DFT results

Formula & System & Theory & Remark & Result \\
\hline
otherwise H-covered 4H-SiC(000-1) & reaction H(g) + CH3* → CH4(g) (abstraction by a radical) at a surface C atom, a neighbouring C bears H, 0.98 nm² cell & r²SCAN+rVV10 & this method missed its lab check on barriers & forward barrier from the adsorbed state 0.95 eV; ΔE‡ relative to separated reactants 0.92 eV; activation barrier for the reverse reaction, starting from the adsorbed products 2.13 eV; overall Ea (max. rise from any state to a later state, incl. desorption) 0.95 eV \\
amorphous SiO2 with 4.1 OH per nm² & dicarbonyl(cyclopentadienyl)cobalt adsorbed, 1.45 nm² cell & transition-state theory on ωB97M-V//r²SCAN+rVV10 & not checked against measurements; one patch of a glass that a learned potential made; the slab has a lower form & Arrhenius activation energy for molecular desorption (250 °C) 0.87 eV; log10[k_des,mol (s⁻¹)] at 150 °C 7.0; log10[k_des,mol (s⁻¹)] at 250 °C 9.1; log10[k_des,mol (s⁻¹)] at 350 °C 10.4; log10[k_des,mol (s⁻¹)] at 450 °C 11.3 \\